First-principles data

1. monoclinic HfO2 (P21/c, no. 14), Ti_Hf-V_Hf: DFT-HSE06 (remark: Ti_Hf–v_Hf(-4) may not be converged; Ti_Hf–v_Hf can rearrange into a lower defect) metastable charge-state transition level (3-/4-) referenced to the VBM 1.79 eV, metastable charge-state transition level (3-/4-) under the CBM 3.90 eV